Simulation summary

formula, symmetry, theory, result
trigonal Rb2HfAs2S6, P-3, r²SCAN+rVV10 shifted to the HSE06 gap, calculated blueshift of the absorption onset from the bandgap 0.06 eV; photon energy hν at the 10 per micron onset of direct absorption 2.77 eV; direct absorption coefficient at 589 nm 0.00 per μm; theoretical maximum power conversion efficiency of a 0.5 μm thick solar cell from direct absorption 8.4 %
La3Ga3Al2SnO14, P321, DFT-r2SCAN, electron occupation of the 4p subshell per gallium atom 0.8; DOS-weighted average of E − E_VBM over occupied Ga 4p states -2.96 eV; electron occupation of the 3p subshell per aluminum atom 0.6; DOS-weighted average of E − E_VBM over occupied Al 3p states -2.57 eV; electron occupation of the 5s subshell per tin atom 0.6; DOS-weighted average of E − E_VBM over occupied Sn 5s states -5.77 eV
orthorhombic Y2ZnSnGe, Pmmn, DFT-r2SCAN, density of states at the Fermi energy 0.24 per eV per atom
orthorhombic Hf4AlN2, Cmcm, DFT-r2SCAN, cell volume per atom 15.1 Å^3/atom
rhombohedral La4PTe3, R-3m, r²SCAN+rVV10, electron occupation of the 5d subshell per lanthanum atom 2.1; electron occupation of the 4f subshell per lanthanum atom 0.2; EF-referenced center of mass of the occupied La 4f partial DOS -2.15 eV; electron occupation of the 3p subshell per phosphorus atom 3.8; EF-referenced center of mass of the occupied P 3p partial DOS -2.63 eV; electron occupation of the 5s subshell per tellurium atom 1.6
triclinic C16H16ClNO2, P-1, DFT-HSE06, calculated Eg^dir 3.63 eV; calculated E_gap with SO coupling 3.63 eV
cubic K6YbI8, Fm-3m, r²SCAN+rVV10, electron occupation of the 3p subshell per potassium atom 6.0; DOS-weighted average of E − E_VBM over occupied K 3p states -15.85 eV; electron occupation of the 5d subshell per ytterbium atom 1.4; electron occupation of the 4f subshell per ytterbium atom 14; DOS-weighted average of E − E_VBM over occupied Yb 4f states -0.02 eV; electron occupation of the 5p subshell per iodine atom 5.6
orthorhombic TiAuGaAl, Pmmm, DFT-r2SCAN, E_form -0.48 eV/atom
orthorhombic LaYPd4, Cmcm, DFT-r2SCAN, unscreened Drude plasma frequency ħω_p 2.92 eV; lowest unscreened intraband plasma energy over electric-field directions 2.56 eV; lowest plasmon excitation energy 10.12 eV; solar absorptance αs (opaque) 49 %; VLT (10 nm film) 28 %; hyperbolic spectral bandwidth Δ(ħω) 0.00 eV
C7H7BrN2O, P21, r²SCAN+rVV10, Pugh's ratio B/G 2.91; speed of sound (longitudinal) 3.33 km/s; shear wave velocity 1.62 km/s; average speed of sound 1.82 km/s; Debye temperature TD 248 K; minimum lattice contribution to the thermal conductivity 0.77 W/m·K
hexagonal V4MoS8, P6_3/mmc, DFT-r2SCAN, electron occupation of the 4d subshell per molybdenum atom 5.0; EF-referenced center of mass of the occupied Mo 4d partial DOS -3.77 eV; electron occupation of the 3d subshell per vanadium atom 3.9; EF-referenced center of mass of the occupied V 3d partial DOS -2.70 eV; electron occupation of the 3p subshell per sulfur atom 4.4; EF-referenced center of mass of the occupied S 3p partial DOS -4.34 eV
tetragonal La2AgSn8, P4/mmm, DFT-r2SCAN, hyperbolic spectral bandwidth Δ(ħω) 0.00 eV; avg. Im ε_inter for λ from 800 to 2500 nm 70
trigonal TlMnMoF6, P-31c, r²SCAN+U, hull distance 30 meV atom⁻¹; crystal density 4.78 g/cm3; energy of formation including the spin-orbit interaction -2.622 eV/atom
Ba2AuScO6, R-3m, DFT-r2SCAN, electron occupation of the 5p subshell per barium atom 5.9; DOS-weighted average of E − E_VBM over occupied Ba 5p states -10.59 eV; electron occupation of the 5d subshell per gold atom 8.1; DOS-weighted average of E − E_VBM over occupied Au 5d states -5.49 eV; electron occupation of the 3d subshell per scandium atom 1.3; DOS-weighted average of E − E_VBM over occupied Sc 3d states -2.43 eV
tetragonal Y2NiRu, P4/mmm, DFT-r2SCAN, dNN(Y–Ni) 2.93 Å; dNN(Y–Ru) 2.93 Å
monoclinic Pd8Sn2Sb, C2/m, DFT-r2SCAN, σ_abs/V for a small spherical nanoparticle in water at λ = 400–700 nm 22 μm²/μm³; σ_abs/V for a small spherical nanoparticle in water at λ = 700–1350 nm 6.1 μm²/μm³
Rb2CoFeSe4, Fddd, r²SCAN+rVV10, mean net atomic charge of Rb from Bader analysis 0.82 e; mean net atomic charge of Co from Bader analysis 0.69 e; mean net atomic charge of Fe from Bader analysis 0.94 e; mean net atomic charge of Se from Bader analysis -0.81 e
Ba2Pt2Cu, Immm, DFT-r2SCAN, dNN(Pt–Cu) 2.66 Å; dNN(Ba–Pt) 3.28 Å
hexagonal Cs4I2O9, P6_3/mmc, DFT-r2SCAN, hull distance 0.0 meV atom⁻¹; atomization energy per atom 3.17 eV/atom; crystal density 4.90 g/cm3; energy of formation including the spin-orbit interaction -1.104 eV/atom
Zr4InSiC2, P-6m2, DFT-r2SCAN, imaginary dielectric function ε2 (interband only) at 3 eV 12; imaginary dielectric function ε2 (interband only) at 5 eV 9.4
C4H4Li2O6, C2221, r²SCAN+rVV10, mean net atomic charge of Li from Bader analysis 0.90 e; mean net atomic charge of H from Bader analysis 0.36 e; mean net atomic charge of C from Bader analysis 1.13 e; mean net atomic charge of O from Bader analysis -1.30 e
Ni8GaB2, C2/m, DFT-r2SCAN, Fermi-level DOS projected onto Ni 3d orbitals (per eV per Ni atom) 0.66; Fermi-level DOS projected onto Ga 4s orbitals (per eV per Ga atom) 0.053; Fermi-level DOS projected onto Ga 4p orbitals (per eV per Ga atom) 0.21; Fermi-level DOS projected onto B 2p orbitals (per eV per B atom) 0.17
tetragonal ZnIn4, I4/mmm, DFT-r2SCAN, L* 97; a* 0.00; b* 0.00; chroma C* 0.00
cubic MnRhCuGa, F-43m, DFT-r2SCAN, electron occupation of the 4s subshell per gallium atom 1.2; EF-referenced center of mass of the occupied Ga 4s partial DOS -7.51 eV; electron occupation of the 4p subshell per gallium atom 2.7; EF-referenced center of mass of the occupied Ga 4p partial DOS -3.86 eV